compound; symmetry; functional; result
Ba2PrNbO6 (barium praseodymium niobium oxide); R-3; r²SCAN; "average Ba Bader charge 1.58 e; average Pr Bader charge 2.17 e; average Nb Bader charge 2.87 e; average O Bader charge -1.37 e"
Y-Ag-Al compound Y4AgAl; P4/mmm; r²SCAN; "average Y Bader charge 0.98 e; average Ag Bader charge -1.75 e; average Al Bader charge -1.78 e"
TiVGaC (titanium vanadium gallium carbide); P-3m1; r²SCAN; "average Ti Bader charge 1.49 e; average V Bader charge 1.23 e; average Ga Bader charge -0.79 e; average C Bader charge -1.93 e"
Sc5Sb2P; Pnma; r²SCAN; "average Sc Bader charge 1.29 e; average Sb Bader charge -2.04 e; average P Bader charge -2.34 e"
Sr-Pt-Ga compound SrPt5Ga3; Cmcm; r²SCAN; "average Sr Bader charge 1.50 e; average Pt Bader charge -0.72 e; average Ga Bader charge 0.70 e"
Ni5CuZn6; Cmmm; r²SCAN; "average Ni Bader charge -0.25 e; average Cu Bader charge -0.10 e; average Zn Bader charge 0.22 e"
TlHgIrCl6 (thallium mercury iridium chloride); P312; r2SCAN+rVV10; "average Tl Bader charge 0.79 e; average Hg Bader charge 0.90 e; average Ir Bader charge 1.09 e; average Cl Bader charge -0.46 e"
Ca-Ru-Sn compound Ca2RuSn3; P6_3/mmc; r²SCAN; "average Ca Bader charge 1.34 e; average Ru Bader charge -0.88 e; average Sn Bader charge -0.60 e"
Sc4Pd2InGa; R-3m; r²SCAN; "average Sc Bader charge 1.53 e; average Pd Bader charge -1.72 e; average In Bader charge -1.08 e; average Ga Bader charge -1.59 e"
Tl2CeAs2O6; C2/m; r2SCAN+rVV10; "average Tl Bader charge 0.73 e; average Ce Bader charge 2.45 e; average As Bader charge 1.72 e; average O Bader charge -1.22 e"
Rh3BiH (rhodium bismuth hydride); Pm-3m; r²SCAN; "average Rh Bader charge -0.20 e; average Bi Bader charge 0.72 e; average H Bader charge -0.13 e"
Ir2TaAl; P4/mmm; r²SCAN; "average Ir Bader charge -1.82 e; average Ta Bader charge 1.39 e; average Al Bader charge 2.25 e"
Al(OH)2Cl·2H2O; C2/c; r2SCAN+rVV10; "average Al Bader charge 2.61 e; average O Bader charge -1.40 e; average H Bader charge 0.62 e; average Cl Bader charge -0.75 e"
KRaBiO4 (potassium radium bismuth oxide); I4mm; r²SCAN; "average K Bader charge 0.85 e; average Ra Bader charge 1.63 e; average Bi Bader charge 2.55 e; average O Bader charge -1.26 e"
lutetium(III) oxide (Lu2O3); R-3c; r²SCAN; "average Lu Bader charge 2.18 e; average O Bader charge -1.45 e"
FeNb4S8; P63/mmc; r²SCAN; "average Fe Bader charge 1.21 e; average Nb Bader charge 1.60 e; average S Bader charge -0.95 e"